Simulation summary

We ran HSEsol on orthorhombic zinc metatitanate (Pna2<sub>1</sub>, No. 33) (-1.5% (001) biaxial strain) and found that its calculated band gap is 4.46 eV. In experiments on unstrained ZnTiO3 (R-3), the band gap is 3.06 eV.